Calculated properties

LDA run on LaSc3 (Pm-3m, No. 221) finished: volume per atom = 24.9 Å³/atom
GGA-PBEsol run on Ba2Sr2Zr2SnPbO12 (P-4m2) finished: volume per atom = 14.4 Å³/atom